With RPBE on r2SCAN geometries, we obtain for a Be_B center in hexagonal B2Ti (P6/mmm) (element-rich limits at μ_i = μ_i(pure element) or where a vacancy formation energy reaches zero, other compounds neglected) (remark: not checked against measurements; may not be converged with the cell's size) a dissolution energy of Be from bulk Be (Ti-rich) of -0.30 eV and a dissolution energy of Be from bulk Be (B-rich) of 1.25 eV.
With r²SCAN, we obtain for antipolar orthorhombic (Pbca) HfO2 doped with 6.25 cat.% Ti (epitaxial constraint: polar phase (001), biaxial strain +1%, orientation of lowest energy for this phase, 1 SQS, Hf30Ti2O64) (remark: not checked against measurements) a smallest of the three pseudocubic lattice parameters of 4.950 Å, a length of the middle pseudocubic axis of 5.061 Å and a maximum pseudocubic lattice parameter of 5.295 Å.
Calculations on the band of the twist of SiH2 bonded to three Ir (one mode per cell) at the reacting site before the step SiH3* → SiH2* + H* (earlier: SiH4 dissociates at its bond to H) on bare Ir(111) (1.0 nm² cell) with rev-vdW-DF2 (remark: not checked against measurements; one H had left the Si atom beforehand, which the equation doesn't show) yield an out-of-plane IR intensity per cell of 1.3 km/mol.
Calculations on an O atom (of a hydroxyl; neighbours Ga at 1.88 Å (which has 4 O), Ga at 1.91 Å (5 O); H at 0.997 Å; 1.0 Å from the defect) at interstitial H (charge +1; as a hydroxyl; nearest metals Ga at 2.5 Å, Ga at 2.6 Å, Ga at 2.6 Å, Ga at 2.7 Å and Ga at 3.3 Å) in amorphous gallium zinc oxide with an atomic Ga:Zn ratio of 5:1 with LAK ΔSCF on r2SCAN geometries (remark: a learned potential made the glass; includes a lasting rearrangement of the glass; without the cell's charged background, about 0.2 eV higher per unit of positive charge) yield an O 1s core-level shift (CLS) from the mean O binding energy in the pristine film of 1.11 eV.
With HSE06, we obtain for Al on Hf's site next to Sc on Hf's site in HfO2 (Pca21) (charge -1, spin 1/2, about C1 symmetry, nucleus: Hf with 7 O at 2.06 to 2.33 Å, 3.61 Å from the atom with the most spin) (remark: this charge is never the stable one; the electron may be partly the host's own; the isotropic part lacks core polarization) an A_iso(¹⁷⁷Hf) of -3.40 MHz and a ¹⁷⁷Hf anisotropic hyperfine parameter b (A∥ = a + 2b) of 0.28 MHz.
With G0W0@ωB97X-D3(BJ)//ωB97X-D3(BJ), we obtain for gaseous SeMe(SH) (name: methyl(sulfanyl)selenium) (remark: not checked against measurements) an electron binding energy of occupied level 8, numbered downward from the highest with degenerate levels taken together of 22.9 eV and an electron binding energy of occupied level 9, numbered downward from the highest with degenerate levels taken together of 24.6 eV.
Calculations on an O atom (bonded to 3 In and 1 Ga; 2.78 Å from the defect) at interstitial H (charge -1; as H on metal; nearest metals In at 1.9 Å, In at 2.2 Å, In at 2.7 Å, In at 2.8 Å and Ga at 2.9 Å) in a-InGaZnO (In:Ga:Zn = 3:2:1) with LAK on r2SCAN geometries (remark: such values missed their lab check; a learned potential made the glass; usually not the lowest form at this charge) yield a NQCC C_Q for ¹⁷O of -2.98 MHz.
Calculations on RuCp2 adsorbed on bare α-Al2O3(1-102) (adsorbed as the whole molecule, 0.82 per square nanometre) with r2SCAN+rVV10 yield a slab deformation energy of 0.05 eV, an energy cost of distorting the adsorbate from its free geometry to its adsorbed geometry of 0.04 eV, an adsorbate-slab interaction energy, excluding deformation energies of -0.88 eV and a non-local van der Waals contribution to the adsorption energy of -0.49 eV.